DFT results

a bilayer with MoSeS on top of PtSTe was studied in HSE06 with r2SCAN's spin-orbit shift, where its theoretical lower sheet's gap equals 1.230 eV and its theoretical upper sheet's gap equals 1.938 eV.
a bilayer with PtSe2 on top of WTe2 was studied in HSE06 with r2SCAN's spin-orbit shift, where its theoretical lower sheet's gap equals 1.139 eV and its theoretical upper sheet's gap equals 1.741 eV.
Within HSE06 with r2SCAN's spin-orbit shift, a bilayer with ZrSe2 on top of MoxW1−xTe2 (x = 0.5) (remark: unreliable, as it has next to no gap) is found to have a theoretical lower sheet's gap of 1.286 eV and a theoretical upper sheet's gap of 1.075 eV.
Within HSE06 with r2SCAN's spin-orbit shift, PtSe2 on WTeS is found to have a theoretical lower sheet's gap of 1.649 eV and a theoretical upper sheet's gap of 1.741 eV.
Within HSE06 with r2SCAN's spin-orbit shift, a bilayer with HfNBr on top of MoSi2N4 is found to have a theoretical lower sheet's gap of 2.396 eV and a theoretical upper sheet's gap of 2.972 eV.
Within HSE06 with r2SCAN's spin-orbit shift, a bilayer with SnS on top of MoS2 is found to have a theoretical lower sheet's gap of 2.074 eV and a theoretical upper sheet's gap of 2.126 eV.
Within HSE06 with r2SCAN's spin-orbit shift, a bilayer with MoxW1−xTe2 (x = 0.75) on top of PtTeS (remark: unreliable, as it has next to no gap) is found to have a theoretical lower sheet's gap of 1.230 eV and a theoretical upper sheet's gap of 1.328 eV.
phosphorene on SiH was studied in HSE06 with r2SCAN's spin-orbit shift, where its theoretical lower sheet's gap equals 2.907 eV and its theoretical upper sheet's gap equals 1.554 eV.
a bilayer with PtSeS on top of GaSe was studied in HSE06 with r2SCAN's spin-orbit shift, where its theoretical lower sheet's gap equals 2.983 eV and its theoretical upper sheet's gap equals 2.111 eV.
SiH on MoSi2N4 was studied in HSE06 with r2SCAN's spin-orbit shift, where its theoretical lower sheet's gap equals 2.396 eV and its theoretical upper sheet's gap equals 2.907 eV.
a bilayer with HfSeS on top of MoxW1−xSe2 (x = 0.25) was studied in HSE06 with r2SCAN's spin-orbit shift, where its theoretical lower sheet's gap equals 1.741 eV and its theoretical upper sheet's gap equals 1.411 eV.
Within HSE06 with r2SCAN's spin-orbit shift, a bilayer with MoSe2 on top of In2Se3-down is found to have a theoretical lower sheet's gap of 1.504 eV and a theoretical upper sheet's gap of 1.795 eV.
Within HSE06 with r2SCAN's spin-orbit shift, a bilayer with WSeTe on top of WSSe is found to have a theoretical lower sheet's gap of 1.904 eV and a theoretical upper sheet's gap of 1.493 eV.
Within HSE06 with r2SCAN's spin-orbit shift, a bilayer with MoxW1−xSe2 (x = 0.25) on top of MoS2 is found to have a theoretical lower sheet's gap of 2.074 eV and a theoretical upper sheet's gap of 1.741 eV.
In2Se3-oct on GeSe was studied in HSE06 with r2SCAN's spin-orbit shift (remark: unreliable, as it has next to no gap), where its theoretical lower sheet's gap equals 1.819 eV and its theoretical upper sheet's gap equals 1.504 eV.
Within HSE06 with r2SCAN's spin-orbit shift, a bilayer with SnS2 on top of BiI3 is found to have a theoretical lower sheet's gap of 2.164 eV and a theoretical upper sheet's gap of 2.457 eV.